Simulation summary

Within DFT-r2SCAN, Ta segregated at the Σ5 (310)[001] symmetric tilt grain boundary in fcc Rh (segregation site: most compressed Rh, boundary area per solute atom = 0.91 nm²) (remark: this method missed its lab check) is found to have a segregation energy from a substitutional site in bulk Rh (negative if bound) of -0.23 eV. Within DFT-r2SCAN, interfacial Cu in the Rh(111)/Ta-TaN(0001) coincidence interface (Ta-terminated TaN, WC structure type) (substitution at the most compressed Rh site, coverage one solute per 1.00 nm², 16 and 13 surface cells matched, relative rotation 13.9°, TaN strained 1.5% and 1.5%) (remark: not checked against measurements; an idealized interface, with no sites tried inside the TaN) is found to have a segregation energy from a substitutional site in bulk Rh (negative if bound) of -0.20 eV. Within DFT-r2SCAN, interfacial W in the Rh(111)/N-TiN(111) coincidence interface (N-terminated TiN) (substitution at the most compressed Rh site, coverage one solute per 1.00 nm², 16 and 13 surface cells matched, relative rotation 13.9°, TiN strained -0.4% and -0.4%) (remark: not checked against measurements; an idealized interface, with no sites tried inside the TiN) is found to have a segregation energy from a substitutional site in bulk Rh (negative if bound) of -0.19 eV. Cu at the Rh(111)/β-Si3N4(0001) coincidence interface (substitution at the most compressed Rh site, coverage one solute per 1.56 nm², 25 and 3 surface cells matched, relative rotation 30°, Si3N4 strained 2% and 2%) was studied in DFT-r2SCAN (remark: not checked against measurements; an idealized interface, with no sites tried inside the Si3N4), where its segregation energy from a substitutional site in bulk Rh (negative if bound) equals -0.04 eV. Mn at the Rh(111)/3C-SiC(111) coincidence interface with Si-terminated SiC (substitutional solute on the Rh sublattice at 1.0 Å from the interfacial plane, 0.75 nm² per solute, 4:3 supercell matching, rotation 30°, in-plane strain in SiC of 0.7% and 0.7%) was studied in DFT-r2SCAN (remark: not checked against measurements; an idealized interface, with no sites tried inside the SiC), where its segregation energy from a substitutional site in bulk Rh (negative if bound) equals -0.18 eV. phosphorus at the coincidence-lattice interface between Rh(111) and the N-terminated (000-1) face of wurtzite-structure AlN (substitution at the most compressed Rh site, coverage one solute per 0.75 nm², 4 and 3 surface cells matched, relative rotation 30°, AlN strained -0.1% and -0.1%) was studied in DFT-r2SCAN (remark: not checked against measurements; an idealized interface, with no sites tried inside the AlN), where its segregation energy from a substitutional site in bulk Rh (negative if bound) equals -1.05 eV. P at the coherent Rh(111)/Ru(0001) interface (solute coverage 1 atom per 0.75 nm², 1:1 coincidence cell, 0° rotation, Ru strained -0.6% and -0.6%) was studied in RPBE (remark: not checked against measurements; an idealized interface, with no sites tried inside the Ru), where its segregation energy from a substitutional site in bulk Rh (negative if bound) (most stable site) equals -0.03 eV. P at the Rh/SiO2 coincidence phase boundary, (111) plane of Rh against the O-terminated (0001) plane of α-quartz SiO2 (minimum-energy interstitial site, 1 solute atom/0.81 nm², supercell matching 13:4 surface cells, rotation θ = 13.9°, ε(SiO2) = -1.5%, -1.5%) was studied in DFT-r2SCAN (remark: not checked against measurements; an idealized interface, with no sites tried inside the SiO2; an atom of the other material was displaced), where its segregation energy from a substitutional site in bulk Rh (negative if bound) equals -1.82 eV. Ni at the coincidence interface of Rh(111) with Al-terminated α-Al2O3(0001) (one solute atom per 0.75 nm², matched at 3:1 surface cells, rotated by 30°, Al2O3 strained by -2.2% and -2.2%) was studied in RPBE (remark: not checked against measurements; an idealized interface, with no sites tried inside the Al2O3; the cell's two interfaces act on each other across the thin layer), where its segregation energy from a substitutional site in bulk Rh (negative if bound) (most stable site) equals -0.16 eV.